Simulation summary

Q: What does DFT (LDA) give for half-Heusler LiCaP?
A: The formation energy is -1.0 eV atom⁻¹.

Task: estimate the DFT (LDA) result for LiAgS (#216) (remark: doubtful: the cell is unstable against strain in DFT).
Answer: C11 66.30 GPa, C12 74.65 GPa and C44 6.85 GPa

Q: What does r2SCAN0 give for Ba<sub>2</sub>SeTe (#160)?
A: The volume is 40 Å³ per atom.

Task: estimate the revM06 result for MgCdO<sub>2</sub> (#166) (+2.4% biaxial strain in the (0001) plane).
Answer: calculated direct band gap 5.348 eV

Q: What does BLYP give for LaNiCu<sub>2</sub> (#160)?
A: The density of states within about 0.2 eV of the Fermi energy is 0.570 states/eV per atom and the mean magnitude of the group velocity on the Fermi surface is 3.608 10⁵ m/s.

Task: estimate the SevenNet-0 (machine-learned potential) result for Cu<sub>3</sub>BiSe<sub>4</sub> (#121).
Answer: bulk modulus B 53 GPa

Q: What does DFT-PBEsol give for chalcopyrite CuGaTe<sub>2</sub> (#122) (+0.75% uniaxial strain along [001])?
A: The lowest q = 0 optical phonon frequency ν<sub>opt</sub> (minus sign if imaginary) is 56.09 cm^-1.

Task: estimate the DFT-r2SCAN result for SrCaTe<sub>2</sub> (#160).
Answer: lowest q = 0 optical phonon frequency ν<sub>opt</sub> (minus sign if imaginary) 77.30 cm^-1, average lattice thermal conductivity at room temperature 3.460 W/(m·K), lattice thermal conductivity κ<sub>⊥</sub> (normal to c) at room temperature 3.457 W/(m·K), lattice thermal conductivity parallel to c (300 K) 3.468 W/(m·K) and average κ<sub>L</sub> at room temperature (isotopically pure) 3.536 W/(m·K)

Q: What does DFT-r2SCAN give for ZrNi2Cu (I-4m2)?
A: The product of resistivity and electron mean free path in the ab plane is 12.27 10⁻¹⁶ Ω m² and the c-axis resistivity–mean free path product is 32.67 10⁻¹⁶ Ω m².

Task: estimate the SevenNet-0 (machine-learned potential) result for Hf<sub>3</sub>TaN<sub>3</sub> (#160).
Answer: bulk modulus B 201 GPa

Q: What does r2SCAN0 give for CsErS<sub>2</sub> (#166) (+2.4% biaxial strain in the (0001) plane)?
A: The net spin moment is 0.8 μB/atom.

Task: estimate the PET-MAD-S 1.6 (machine-learned potential) result for AuBiO<sub>4</sub> (#82).
Answer: lowest q = 0 optical phonon frequency ν<sub>opt</sub> (minus sign if imaginary) 128.9 cm^-1